Calculated properties

When Sr2ZrPbO6 (P2_1/c) is calculated with HSE06 (remark: doubtful: it includes the strain energy of another functional's geometry), the ΔH_mix relative to SrZrO3 (Pnma) and SrPbO3 (Pnma) is -0.394 meV per atom.